First-principles data

Task: estimate the r²SCAN result for neutral In_Hf (13-fold site) in Hf₆PdIn₂ in P6̄2m, no. 189 (27-atom supercell).
Answer: mean outward relaxation of the nearest neighbours around the defect 0.025 angstrom and largest host-atom relaxation distance 0.125 angstrom

Q: What does r²SCAN give for neutral Va_Ce (14-fold site) in Ce₅Fe₂B₆ in R3̄m, no. 166 (52-atom supercell) (remark: doubtful: this method may have relaxed the cell to another structure than the given one)?
A: The mean outward relaxation of the nearest neighbours around the defect is 0.289 angstrom and the largest host-atom relaxation distance is 0.289 angstrom.

Q: What does r²SCAN give for neutral Va_Ni in NiTl₂OsO₆ in Fm3̄m, no. 225 (40-atom supercell) (remark: not the ground state)?
A: The mean outward relaxation of the nearest neighbours around the defect is 0.143 angstrom and the largest host-atom relaxation distance is 0.600 angstrom.

Task: estimate the r²SCAN result for a neutral Ba vacancy in Ba2MgCu2 in P4/mbm (40-atom cell).
Answer: mean outward relaxation of the nearest neighbours around the defect 0.105 angstrom and largest host-atom relaxation distance 1.476 angstrom

Q: What does r²SCAN give for neutral Va_Al (site 3 of 3) in Ca₂PtPd₃Al₄ in P4̄m2, no. 115 (30-atom supercell)?
A: The mean outward relaxation of the nearest neighbours around the defect is -0.224 angstrom and the largest host-atom relaxation distance is 0.428 angstrom.

Task: estimate the r²SCAN result for neutral Va_Ba in Ba₂Ir₃AgSn₄ in P4̄m2, no. 115 (30-atom supercell).
Answer: mean outward relaxation of the nearest neighbours around the defect -0.040 angstrom and largest host-atom relaxation distance 0.124 angstrom

Q: What does GGA-PBEsol give for a neutral Fe vacancy in MnFe2Ni in I4/mmm (36-atom cell) (remark: doubtful)?
A: The mean outward relaxation of the nearest neighbours around the defect is -0.019 angstrom and the largest host-atom relaxation distance is 0.050 angstrom.

Task: estimate the r²SCAN result for neutral Sc_Cu (site 2 of 2) in ScCu₄In₃O₈ in P2/m, no. 10 (32-atom supercell).
Answer: mean outward relaxation of the nearest neighbours around the defect 0.095 angstrom and largest host-atom relaxation distance 0.159 angstrom

Q: What does r²SCAN give for neutral Va_Pd (site 3 of 3) in La₂Pd₄As₃P in P4̄m2, no. 115 (40-atom supercell)?
A: The mean outward relaxation of the nearest neighbours around the defect is -0.087 angstrom and the largest host-atom relaxation distance is 0.202 angstrom.

Q: What does r²SCAN give for neutral Va_O (site 2 of 2) in Ca₅VO₆ in C2/m, no. 12 (36-atom supercell) (remark: not the ground state)?
A: The mean outward relaxation of the nearest neighbours around the defect is 0.034 angstrom and the largest host-atom relaxation distance is 0.080 angstrom.

Task: estimate the r²SCAN result for neutral In_Zr (site 2 of 5) in Zr₁₂In₃Ga in P4/mmm, no. 123 (32-atom supercell).
Answer: mean outward relaxation of the nearest neighbours around the defect -0.033 angstrom and largest host-atom relaxation distance 0.074 angstrom

Task: estimate the GGA-PBEsol result for neutral Rh_Co in TaMoRh₃Co₃ in P6̄m2, no. 187 (24-atom supercell).
Answer: mean outward relaxation of the nearest neighbours around the defect 0.029 angstrom and largest host-atom relaxation distance 0.048 angstrom